Simulation summary

reaction Pt(CH2CHCH2)2(g) + SiH2I2(g) → PtSi(s) + 2 CH3CHCH2(g) + I2(g); ωB97M(2) with measured sublimation enthalpies and rev-vdW-DF2's formation energy of the solid (remark: the same calculation in ωB97M-V missed its lab check); ΔH_rxn(298 K) -1.83 eV
Mo1 Si2 (I4/mmm, tetragonal), substrate-free layer, 1.81 nm thick, parallel to the (110) plane, 8 monolayers; PBEsol on rescaled r2SCAN geometries (remark: not checked against measurements); formation energy per atom relative to the parent bulk crystal at 0 K 0.225 eV/atom; effective surface energy γ_eff at 0 K (excess energy per nominal area) 2.45 J/m2
As3 Sn4 (R-3m, rhombohedral), r2SCAN-optimized geometry; LAK (remark: without dispersion, so weakly bound layers or chains may lie too far apart); ballistic-limit conductance per cross-sectional area, current crossing the (0001) plane 0.279 ×10¹⁵ S/m²; ballistic-limit conductance per cross-sectional area, current crossing the (10-10) plane 0.405 ×10¹⁵ S/m²; ballistic-limit conductance per cross-sectional area, current crossing the (11-20) plane 0.415 ×10¹⁵ S/m²; ballistic-limit conductance per cross-sectional area, current crossing the (10-11) plane 0.401 ×10¹⁵ S/m²
gaseous Ni(CO)3, name: tricarbonylnickel; CCSD(T)//ωB97X-D3(BJ) (remark: a large triples correction); first adiabatic ionization energy 8.19 eV
clean Cu2O(111), ordered monolayer of the phosphonic acid C6H7O3P (R-PO(OH)2 → RPO3H* + H*, R = phenyl, H* on a surface anion), grafting density 4.84 molecules/nm², 3 per simulation cell; rev-vdW-DF2 (remark: a non-stoichiometric surface may be more stable; not every molecule is bonded to the surface; protons moved, so the layer isn't quite the equation's product; includes a rearrangement of the surface); average number of bonds anchoring the adsorbate to the surface 0.67 per molecule; bond length ⟨r(O_mol–Cu_surf)⟩ 1.89 Å
Al3Sc (Pm-3m), dissolved Zn, rich limits set by the pure elements or spontaneous vacancies, ignoring other compounds; RPBE on r2SCAN geometries (remark: the same calculation in r2SCAN missed its lab check); equilibrium activation energy for diffusion by the Al vacancy mechanism, relative to its most stable site (Al-rich limit) 2.31 eV; activation energy for Al-vacancy-mediated diffusion at equilibrium under Sc-rich conditions, referenced to the most stable site 1.73 eV
H interstitial in an amorphous In-Ga mixed oxide (In:Ga = 1:5 by moles of metal), in charge state -1, bonded as H–O(Ga)2 with O–Ga distances 1.88, 1.97 Å, next O 1.49 Å from H; r²SCAN (remark: a learned potential made the glass; this method's wavenumbers just missed their lab check); O-H stretching mode frequency (harmonic) 2449 1/cm; interatomic distance of the O–H bond 1.032 Å; Bader net charge on hydrogen 0.65 e
amorphous In-Zn oxide (In:Zn = 1:2), In atom (bonded to 4 O and 1 H; to 5 O without the defect; 2.25 Å from the defect) at interstitial H (charge -1; as H on metal; nearest metals Zn at 1.6 Å, In at 2.3 Å, In at 2.5 Å, Zn at 2.8 Å and In at 3.1 Å); HSE06 on r2SCAN geometries (remark: such values missed their lab check, which had only other elements; a learned potential made the glass; the structure isn't a minimum in HSE06; usually not the lowest form at this charge; includes a lasting rearrangement of the glass; the sign means little, as η is near 1); ¹¹⁵In NMR quadrupolar coupling parameter C_Q -271 MHz
(Sc, Nb) co-doped monoclinic HfO2 (P21/c) with 3.12% Sc and 3.12% Nb on the cation sites, no applied stress, one SQS realization with cell contents Hf30ScNbO64; r²SCAN (remark: not checked against measurements); shortest axis of the pseudocubic unit cell 5.108 Å; bpc (apc ≤ bpc ≤ cpc) 5.176 Å; longest cell edge in the pseudocubic setting 5.291 Å
pristine TiN(100), reaction Ru(dmbd)(CO)3 → Ru(dmbd)(CO)2* + CO* (Ru(dmbd)(CO)3 = tricarbonyl(2,3-dimethylbutadiene)ruthenium) at a full inhibitor layer of butanethiol (bound by BuSH → C4H9S* + ½ H2; 5.6 per nm²), less one molecule per cell,, surface cell area 1.78 nm²; optB88-vdW//r2SCAN+rVV10 (remark: not checked against measurements; a spectator ligand has slipped on or left its metal; from a constrained structure, not a true saddle; other bonds change too; the inhibitors move aside, over an unknown barrier; the reference layer relaxed to a lower form); ETS relative to the separated reactants 2.10 eV; TS energy on the inhibited surface relative to that on the uninhibited surface, each at its best site 2.94 eV
F occupying the oxygen site in amorphous 1:3:6 In-Ga-Zn oxide, first shell of the O site before the defect is introduced: Ga at 1.93 Å, Zn at 1.96, 1.99 and 2.05 Å; DD-PBE0 (remark: a learned potential made the glass; not checked against measurements; one site in one model); (1+/1-) defect level below the bottom of the conduction band -0.45 eV
decomposition of adsorbed CCH2CH2CCCHCHC to adsorbed CCH2CH2C and adsorbed CCHCHC on the Ru(0001) surface; RPBE//rev-vdW-DF2; reaction barrier measured from the adsorbed reactant 0.68 eV
amorphous SiO2 surface with 4.1 F atoms per nm², reaction F* + RuO4 → RuO4F* (bound by one of its O in the place of that F), at a gas pressure of 10 Pa, in a 1.45 nm² simulation cell; transition-state theory on r2SCAN+rVV10 (remark: this method missed its lab check on sticking probabilities; one patch of a glass that a learned potential made; the saddle may be that of another motion; the slab has a lower form; with estimated vibrations); log10(A / s⁻¹) for the reaction from the adsorbed state at 250 °C 11.1; log10 k_fwd (k_fwd in s⁻¹, adsorbed reactant) at 250 °C -3.2
baddeleyite (ZrO2), substitutional Re impurity at the Zr site (Re_Zr), spin magnetic moments of 3 and 2 μB in charge states 0 and -1, respectively; HISS (remark: the host also self-traps holes; such values missed their lab check); vertical optical emission energy, defect to valence band, charge -1 before capture 4.33 eV; vertical optical transition energy for hole ionization at q = 0 6.10 eV
a-HfO2 with a surface OH coverage of 6.7 per nm², reaction O-H* + Hf(NMe2)4 → O-Hf(NMe2)3* + HNMe2 (Hf(NMe2)4 = tetrakis(dimethylamido)hafnium), surface cell area 1.19 nm²; r2SCAN+rVV10 (remark: one patch of a glass that a learned potential made); product-state length of the newly formed Hf–O bond 2.14 Å
gas-phase dissociation GeMe2(SiH3) → GeMe2 + SiH3; PBE0-D3(BJ)//ωB97X-D3(BJ) (remark: not checked against measurements; a structure keeps a stray imaginary mode); bond strength (BDE, 0 K) 2.01 eV
hexafluoroacetylacetone (enol) adsorbed on a free monolayer of MoS2, coverage 0.72 × 10¹⁴ cm⁻², molecular state; r2SCAN+rVV10 (remark: not checked against measurements); binding energy to the surface (negative if bound) -0.58 eV
amorphous Ga-Zn oxide (Ga:Zn = 1:5), Zn atom (bonded to 4 O at 1.95 to 2.01 Å), defect-free, quenched sample 2; r²SCAN (remark: such values missed their lab check; a learned potential made the glass); ⁶⁷Zn quadrupole coupling constant (C_Q) 21.9 MHz; EFG asymmetry parameter η 0.67
Pt(111) slab, initially bare, with I surface coverage of 3.7 atoms per square nanometre, reaction HI(g) → I(surface) + 1/2 H2(g), 0.80 nm² supercell; r2SCAN+rVV10 (remark: this method missed its lab check; r2SCAN+rVV10's magnetism here may be an artefact); mean energy of reaction for building up this coverage from zero -1.88 eV
one Pb atom on free-standing monolayer 1H-WSe2 with one W vacancy; HSE06+rVV10 on r2SCAN+rVV10 geometries (remark: the same calculation in r2SCAN+rVV10 missed its lab check); Eb at the lowest-energy site, relative to the free atom (positive = bound) 4.14 eV; ETS − E_free atom for penetration through the sheet -2.49 eV; ΔE at the most stable site, relative to an adatom on the defect-free sheet -3.19 eV; transition-state energy for passing through the sheet, relative to an adatom on the pristine sheet -1.54 eV
clean Cu(111) surface, reaction RuO4 → RuO3* + O* at a full inhibitor layer of 1,3-dimethylimidazol-2-ylidene (bound by IMe → C5H7N2* + ½ H2; 3.4 per nm²), surface cell area 1.48 nm²; rev-vdW-DF2//r2SCAN+rVV10 (remark: not checked against measurements; the inhibitors move aside, over an unknown barrier); ETS relative to the separated reactants -1.52 eV; activation energy from the adsorbed state 0.86 eV; TS energy on the inhibited surface relative to that on the uninhibited surface, each at its best site 0.28 eV; reaction energy to the adsorbed products, relative to the separated reactants -2.06 eV
MeNHNH2 adsorbed on hydroxylated α-Al2O3(0001), with 15.3 bridging OH per nm², coverage 0.73 × 10¹⁴ cm⁻², molecular state; ωB97M-V//r2SCAN+rVV10 (remark: not checked against measurements); binding energy to the surface (negative if bound) -0.72 eV
Te1 Zn1, Mg in an interstitial position (Mg_i); HSE (remark: a lower state may be missing; this method missed its lab check); most positive stable charge 2 e
B2H6 adsorbed on a β-Si3N4(0001) surface terminated with 6.0 NH2 nm⁻² and 6.0 NH nm⁻², coverage 0.67 × 10¹⁴ cm⁻², molecular state; ωB97M-V//r2SCAN+rVV10 (remark: not checked against measurements); binding energy to the surface (negative if bound) -0.35 eV
Co substituting for Si at the coincidence interface of Si-terminated CoSi2(111) with Ti(0001), one antisite atom per 0.86 nm², matched at 7:12 surface cells, rotated by 10.9°, Ti strained by -2.2% and -2.2%; r²SCAN (remark: not checked against measurements; an idealized interface, with no sites tried inside the Ti; the partner has distorted; the host has moments that may be an artifact; the interface was relaxed in a higher electronic state; the conductor would break within itself first); E_seg^FS, antisite from bulk CoSi2 to the CoSi2 fracture surface (negative = binding) -0.94 eV
TiO2/HfO2 superlattice (rutile phase, (100) stacking), repeated bilayer of 2 and 2 cation planes, free of stress, Pc, expressed in the ideal rutile basis; PBEsol on r2SCAN+rVV10 geometries (remark: this method missed its lab check); high-frequency dielectric constant along a 5.62; high-frequency dielectric constant along b 5.75; optical dielectric constant along the c axis 6.11
zinc-blende GaAs (F-43m), O on As's site, charge 0, spin 1/2, about C3v symmetry, nucleus: Ga with 4 As at 2.45 to 2.46 Å, 4.05 Å from the atom with the most spin, mean of 3 alike; DD-PBE0 on HSE06 geometries (remark: this charge is never the stable one); local spin population from Voronoi analysis 0.024 electrons
amorphous indium-zinc oxide (2:1 In:Zn), O atom (bonded to 3 In and 1 Zn; 2.85 Å from the defect) at an O vacancy (charge 0; the missing O was bonded to 3 In; nearest metals In at 1.4 Å, In at 2.1 Å, In at 2.4 Å, In at 3.3 Å and In at 3.3 Å); LAK on r2SCAN geometries (remark: such values missed their lab check; a learned potential made the glass); ¹⁷O quadrupole coupling constant (C_Q) 2.13 MHz
cleavage of the FeO(OH)–OH bond in gas-phase FeO(OH)2; ωB97M-V//ωB97X-D3(BJ) (remark: not checked against measurements; the double hybrid and the other functionals disagree; a ground state's spin is unsure); bond strength (BDE, 0 K) 2.79 eV
zinc blende SiGe, Na in an interstitial position (Na_i), alloy with ordered site occupancies, in the most stable geometry found along its diffusion pathway; GGA-PBEsol (remark: not checked against measurements); charge-state +1 relaxation volume, Fermi level pinned to the valence band edge 16.4 Å^3; relaxation volume in charge state +1 with the Fermi level at the conduction band minimum 13.3 Å^3
initially bare cubic TaN(100), after replacing 2.6 N per nm² by O, 0.77 nm² cell; r2SCAN+rVV10 (remark: a rebuilt layer, which a real surface needn't reach; from a provisional projection; r2SCAN+rVV10's magnetism here may be an artefact; the starting surface has a lower form); ⟨ICOHP⟩ of O–Ta bonds, added O bound to 1 Ta -12.67 eV; mean ICOBI per O–Ta bond, added O with 1 Ta neighbours 2.02
single Mg adatom on suspended graphene with a Stone–Wales (55-77) defect; RPBE on r2SCAN+rVV10 geometries (remark: not checked against measurements); ΔE‡ for passage through the sheet, relative to the landing site 4.98 eV